DFT results

Q: What does PBEsol give for Cu2HgSnSe2Te2 (space group Fmm2) (+1% uniaxial strain along [010])?
A: The DOS near EF (about ±0.2 eV) is 0.111 states/eV per atom, the strain energy Es is 0.448 meV per atom and the uniaxial stress σ (positive in tension) is 0.510 GPa.

Task: estimate the HSEsol result for tetragonal CuO₂Sr (ε_[100] = +1.5%, uniaxial).
Answer: DOS near EF (about ±0.2 eV) 0.137 states/eV per atom, strain energy Es 1.709 meV per atom and uniaxial stress σ (positive in tension) 2.823 GPa